Calculated properties

We ran PBEsol on a tin-on-titanium substitution (Sn_Ti) in tistarite (titanium sesquioxide) (6.25% Sn) and found that its electronic density of states near the Fermi level (within about 0.4 eV) is 0.490 states/eV per atom.

When a two-dimensional crystal of NbBiCl in P3m1, no. 156 (2 layers) is calculated with LDA, the electronic density of states near the Fermi level (within about 0.2 eV) is 0.555 states/eV per atom.